{"formula": "MoP₂", "sg": "Cmc2₁, No. 36", "case": "bromine atom occupying a phosphorus lattice site (Br_P) (4-fold site), sublattice concentration 1/24", "xc": "HSE", "density of states within about 0.4 eV of the Fermi energy [states/eV per atom]": 0.129}
{"formula": "Rh₃IrMg₄", "sg": "R3̄m, No. 166", "case": "neutral vacant iridium site (Va_Ir), calculated in a cell of 32 atoms", "xc": "r²SCAN", "density of states within about 0.4 eV of the Fermi energy [states/eV per atom]": 0.669}
{"formula": "Ga4NPAs2", "sg": "Pmm2", "case": "Sb substituting for N, 1 in 4", "xc": "DFT-LDA", "remark": "doubtful: the average over energy may be far from the value at the Fermi level itself, and can even change the other way", "density of states within about 0.4 eV of the Fermi energy [states/eV per atom]": 0.056}
{"formula": "CaZr5N6", "sg": "C2/m", "xc": "GGA-PBEsol", "density of states within about 0.4 eV of the Fermi energy [states/eV per atom]": 0.266, "shear modulus (VRH average) [GPa]": 166.0, "aggregate Young's modulus Y (VRH) [GPa]": 405.1, "isotropic Poisson ratio (VRH)": 0.220, "polycrystalline longitudinal sound velocity [km s⁻¹]": 8.326, "transverse wave speed cT in a polycrystalline solid [km s⁻¹]": 4.989}
{"formula": "Nb5Fe4Si4", "sg": "I4/m", "xc": "GGA-PBEsol", "density of states within about 0.4 eV of the Fermi energy [states/eV per atom]": 0.686}
{"formula": "W3Mo", "sg": "I4/mmm", "case": "neutral Mo vacancy, 32-atom cell", "xc": "r²SCAN+SOC", "density of states within about 0.4 eV of the Fermi energy [states/eV per atom]": 0.467}
{"formula": "Pt₂NiCoFe₂", "sg": "Amm2, No. 38", "xc": "GGA-PBEsol", "density of states within about 0.4 eV of the Fermi energy [states/eV per atom]": 0.716, "spin polarization ratio near the Fermi energy [%]": -48.92, "largest local magnetic moment (spin contribution) [Bohr magnetons]": 2.914, "formation energy referenced to the P63/mmc phases of FeCoPt and FeNiPt [meV per atom]": -3.664}
{"formula": "PtSeTe", "sg": "P3m1, No. 156", "case": "neutral vacant platinum site (Va_Pt) (site 3 of 5), calculated in a cell of 45 atoms", "xc": "optB88-vdW", "density of states within about 0.4 eV of the Fermi energy [states/eV per atom]": 0.383}
{"formula": "NbSnS2Se2", "sg": "P-3m1", "case": "In substituting for Sn, 1 in 4", "xc": "r²SCAN", "density of states within about 0.4 eV of the Fermi energy [states/eV per atom]": 0.370}
{"formula": "AuV₅", "sg": "Cmmm, No. 65", "case": "neutral vacant gold site (Va_Au), calculated in a cell of 24 atoms", "xc": "r²SCAN", "density of states within about 0.4 eV of the Fermi energy [states/eV per atom]": 1.072}
{"formula": "Ti3Pd5", "sg": "P4/mmm", "xc": "r²SCAN+D3(BJ)-ATM", "density of states within about 0.4 eV of the Fermi energy [states/eV per atom]": 0.694}
{"formula": "ScSe", "sg": "P63/mmc", "xc": "HISS", "density of states within about 0.4 eV of the Fermi energy [states/eV per atom]": 0.365}